Computed values

tetragonal GeSb2Se4 in I-4m2 / DFT-PBEsol (remark: without LO-TO splitting) / top zone-centre optical mode: 139 cm-1